First-principles data

Crystal	Symmetry	System	Method	Remark	Shortest Cd-Te bond length at the dislocation core [angstrom]	Maximum Cd–Te bond length at the dislocation core [angstrom]
CdTe	F-43m, #216	screw-oriented perfect dislocation, Burgers vector 1/2⟨110⟩, line along ⟨110⟩, core structure: shuffle set, in the middle of a six-membered ring, dipole array with cores 23 Å apart	DFT (r2SCAN)	not checked against measurements	2.80	3.01